crystal & symmetry & method & remark & result \\
\hline
tetragonal Ag₂SrAs₂ & P4/nmm, #129 & PET-OMat-S (machine-learned potential) & - & formation enthalpy -0.44 eV atom⁻¹ \\
Al2CS & P3m1 & DFT (PBEsol) & without LO-TO splitting & highest optical phonon frequency at Γ 729 cm^-1 \\